Computed values

At the ωB97M-V/C-PCM//B3LYP-D4 level, the Si–O bond-breaking reaction of the SiO₂ model cluster Si(OH)F₂-OSi(OH)₃ with HO₂⁻ (O–O bond retained) in water (3 further explicit waters, etchant at 1 mol/L, associative path) (remark: this method missed its lab check) shows a Gibbs energy change ΔG for forming the prereaction complex from the separated reactants at 25 °C of -54.8 kJ mol⁻¹, a ΔG_TS1 referenced to the separate reactants (Si–O bond making and H transfer, T = 25 °C) of -18.4 kJ mol⁻¹, a ΔG(INT1, adduct) at 25 °C relative to separated reactants of -57.3 kJ mol⁻¹, a Gibbs free energy of TS2 (Si–O bond formation) relative to the separated reactants at 25 °C of -11.7 kJ mol⁻¹, a G(INT2, adduct) − G(separated reactants) at 25 °C of -20.7 kJ mol⁻¹ and a G(TS3, 3 H transfers) − ΣG(isolated reactants) at 25 °C of 17.0 kJ mol⁻¹.
At the PBEsol ΔSCF on r2SCAN+rVV10 geometries level, an N atom (in C6H12NSi2; bonded to 2 Si, and to 3 Ti of the surface) of reacted SiMe3(NHSiMe3) (split into C6H12NSi2 (on Ti) and 7 × H (on Ti)) on bare Ti(0001) (coverage 0.84 per nm²) (remark: its lab check passed, but had no case like this; other products may be lower) shows a N 1s binding energy (referenced to the Fermi level, calibrated to one measured line) of 397.51 eV.
According to r2SCAN on HSE06 geometries, N on O's site next to a vacancy of Al in theta-Al2O3 (space group C2/m) (charge +1, spin 1/2, on the Al site with 4 O at a mean 1.77 Å and the O site with 3 Al at a mean 1.83 Å, about C1 symmetry, nucleus: O with 3 Al at 1.76 to 1.89 Å, 2.48 Å from the atom with the most spin) (remark: in a test radical the isotropic part was over 25% off the all-electron value) has a Fermi contact hyperfine coupling a_iso of ¹⁷O of -5.30 MHz and an axial component of the ¹⁷O hyperfine tensor, (A∥ − A_iso)/2 of -2.09 MHz.
At the HSE06 on r2SCAN geometries level, Ni_Ga at the As-core Lomer edge dislocation in GaAs (gallium(III) arsenide) (space group F4̄3m) (Burgers vector 1/2⟨110⟩, line along ⟨110⟩, glide plane (001), core structure: 5/7 ring, one defect per 16.0 Å of line) (remark: not checked against measurements; includes the potential of a charged line, which depends on the cell; the crystal between the cell's cores is strongly sheared) shows an ε(-1/-2) − E_VBM,bulk at the core of 0.65 eV.